Simulation summary

Compound  Symmetry  Case  observed  Method  Remark  Result
FeMnPdNi  Pmmm  on the lattice of FePtPdNi  -  GGA-PBE  -  DOS near E_F (about ±0.2 eV) 1.014 states/eV per atom; average Fermi velocity 3.229 10⁵ m/s; spin polarisation in the vicinity of the Fermi level -59.43 %; largest local magnetic moment (spin contribution) 3.536 Bohr magnetons
In2AlNSb2  I-4m2  -1% biaxial strain in the (001) plane  -  MACE-MPA-0 (machine-learned potential)  -  cell volume per atom 25.9 Å³ per atom
Ga3PAs2  Imm2, No. 44  shear strain of +1.12% between the [010] and [100] directions  -  HSE06@PBE  -  theoretical minimum vertical band gap 1.699 eV
bismuth oxide fluoride  R-3m, No. 166  -2.4% biaxial strain parallel to (0001)  -  GGA-PBEsol  -  strain along the (0001) plane normal 2.755 %
Chevrel-phase LiMo6Se8  R-3  -4.5% biaxial strain in the (0001) plane, other dimensions held  -  GGA-PBEsol  -  average nearest-neighbour interatomic distance 2.500 Å; shortest center-to-vertex distance in the Se coordination polyhedron 2.499 Å; largest Se–ligand distance in the first coordination shell 2.588 Å
ordered Hf0.5Zr0.5C  R-3m, No. 166  uniaxially strained by -1.2% along [1-100]  -  PET-OMat-S (machine-learned potential)  -  elastic strain energy 2.229 meV per atom; longitudinal stress in uniaxial tension (+) or compression (−) -4.650 GPa
Ru2CoPtSi8  R-3m, No. 166  -  -  SevenNet-0 (machine-learned potential)  without LO-TO splitting  highest optical phonon frequency at Γ 354 cm^-1
SnO  Pmn21  at 1 GPa  SnO (P4/nmm) at ambient pressure: band gap 0.7 eV (indirect, optical absorption)  LDA (VWN)  -  theoretical energy band gap 1.31 eV